Calculated properties

According to DFT-r2SCAN, BaAu4In2 (I4/mcm, No. 140) has an intraband plasma frequency of 5.15 eV, a root mean square (RMS) electron velocity on the Fermi surface of 7.51 ×10⁵ m/s, an electrical resistivity times electron MFP of 15.0 ×10⁻¹⁶ Ω m², a minimum plasma frequency of 4.53 eV, a ħω_p (max) of 6.19 eV and a figure of merit ρλ along the optimal transport axis of 9.74 ×10⁻¹⁶ Ω m².